Computed values

We ran PBE+D3(BJ) on the Li-Ga compound LiGa$_{2}$ (P6/mmm, #191) (remark: doubtful) and found that its average v$_{F}$ is 9.445 10⁵ m/s.